## Pb5Se2I6 (No. 12)
SCAN results
mean electron mass: 0.46 electron masses

## ZrHf2GeO8 (No. 65)
r²SCAN results
mean electron mass: 0.74 electron masses

## Pb3SeTe2 (P-3m1)
PBEsol results
remark: doubtful
mean electron mass: 0.15 electron masses

## C24H14N2O2Te2 (No. 14)
revTPSS results
remark: doubtful
mean electron mass: 4.50 electron masses